Pb2SrSiCl2 (Immm); optB88-vdW; volume: 32.3 Å³/atom
PtCoHf2Ge2 (P3m1); MACE-MPA-0 (machine-learned potential); volume: 16.9 Å³/atom
RhGaS (Pmn21), +2% uniaxial strain along [010], other dimensions held; PET-MAD-S 1.6 (machine-learned potential); lowest zone-center optical phonon frequency (negative if imaginary): 86.65 1/cm
Bi2SnTe4 (R-3m); rVV10; computed min. direct gap: 0.355 eV
Ba2Mg3Zn (R-3m); SevenNet-0 (machine-learned potential); elastic tensor component C44: 10.08 GPa; ν_H: 0.306; polycrystalline longitudinal sound velocity: 3.066 km s⁻¹; S-wave velocity of the polycrystalline material: 1.622 km s⁻¹; elastic Debye temperature θ_D: 170.2 K
ordered Na0.8K0.2H (R-3m); PET-OMAD-S (machine-learned potential); isotropic shear modulus μ (Hill approximation): 15.85 GPa; Young's modulus (Voigt–Reuss–Hill average): 37.01 GPa; elastic tensor component C11: 36.76 GPa; elastic tensor component C12: 10.42 GPa; elastic tensor component C13: 6.83 GPa; elastic tensor component C33: 45.52 GPa
tetragonal ZrO2, under biaxial strain of -1% in the (100) plane; HLE17; computed min. direct gap: 4.363 eV [experimental value: ZrO2 (tetragonal, P42/nmc): smallest direct gap 5.87 eV (film, nanostructure, 5 nm layers in Al2O3 nanolaminate, Al2O3 absorption subtracted, optical transmission and reflection)]
chalcopyrite SnBeAs2; DFT-PBEsol; lowest zone-center optical phonon frequency (negative if imaginary): 75.47 1/cm; directionally averaged lattice thermal conductivity κ_L at 300 K: 22.73 W/(m·K); lattice thermal conductivity perpendicular to the c axis at 300 K: 23.20 W/(m·K); phonon thermal conductivity along the c-axis at 300 K: 21.77 W/(m·K); average κ_L at 300 K (isotopically pure): 23.88 W/(m·K)